DFT results

## NaMgIrH6 (R-3m)
HSE06 results
calculated minimum direct energy gap: 4.71 eV
calculated Eg (with SOC): 4.61 eV

## cubic Fr2AgGaF6 (Fm-3m, #225)
HSEsol results
calculated minimum direct energy gap: 4.66 eV
calculated density: 7.12 g/cm³
decomposition energy (negative if stable): -19 meV atom⁻¹

## orthorhombic Cd3SeS2 (3 1 0) (Cmc21, #36)
r2SCAN+rVV10 results
surface formation energy: 0.49 J/m2

## CoAlO3 (P21/c), no spin
r2SCAN+U results
volume per atom: 8.7 Å³ per atom